With r2SCAN+rVV10, we obtain for TiO2 in the anatase structure with 1 Ti vacancy accompanying 2 Ti-site W per 16 formula units (space group C2, fully optimized lattice, most stable atomic arrangement found) (remark: not checked against measurements) an average bond length at the Ti sites of 1.942 Å, an effective number of neighbours coordinating titanium of 5.8, an average bond length at the W sites of 1.871 Å and an effective number of neighbours coordinating tungsten of 5.1.